DFT results

formula & system & functional & remark & result \\
\hline
thermal ALD of Mo on Mo(110) from Mo(C6H6)(CO)3, then HCHO & doses: 10 Pa for 2 s then 100 Pa for 10 s, with 5 s purges & a mean-field microkinetic model on optB88-vdW//rev-vdW-DF2 (worse than guessing on published processes) & this model missed its lab check; the model has no sink for the precursor's carbon, so any that stays limits growth; saturation is unsure, as dense layers rebuild the surface; no growth of Mo, with solid C favoured; that may be false, as this functional puts deposition too far uphill & net Mo growth per cycle (100 °C) 0.00 atoms/nm²; net Mo growth per cycle (200 °C) 0.00 atoms/nm² \\
thermal ALD of MoSi2 on Si-terminated tetragonal MoSi2(112) from MoH2Cp2, then SiH3N(CH3)2 & doses: 10 Pa for 2 s then 100 Pa for 10 s, with 5 s purges & a mean-field microkinetic model on optB88-vdW//rev-vdW-DF2 (worse than guessing on published processes) & this model missed its lab check; growth from the precursor alone may be false; the model has no sink for the precursor's carbon, so any that stays limits growth; saturation is unsure, as dense layers rebuild the surface; no growth of MoSi2, with solid SiC favoured; that may be false, as this functional puts deposition too far uphill; not yet steady & net Mo growth per cycle (200 °C) 0.00 atoms/nm²; net Si growth per cycle (200 °C) 0.00 atoms/nm² \\
thermal-mode ALD of Mo₃Si, step 1 Mo(CO)₆, step 2 SiH₃Cl, on the Si-terminated Mo₃Si(110) growth surface & doses: 10 Pa for 2 s then 100 Pa for 10 s, with 5 s purges & a mean-field microkinetic model on rev-vdW-DF2 (worse than guessing on published processes) & this model missed its lab check; growth from the precursor alone may be false; the model has no sink for the precursor's carbon, so any that stays limits growth; no growth of Mo3Si; that may be false, as this functional puts deposition too far uphill & net Mo growth per cycle (100 °C) 0.00 atoms/nm²; net Si growth per cycle (100 °C) 0.00 atoms/nm²; net Mo growth per cycle (200 °C) 0.00 atoms/nm²; net Si growth per cycle (200 °C) 0.00 atoms/nm²; net Mo growth per cycle (400 °C) 0.015 atoms/nm²; net Si growth per cycle (400 °C) 0.031 atoms/nm² \\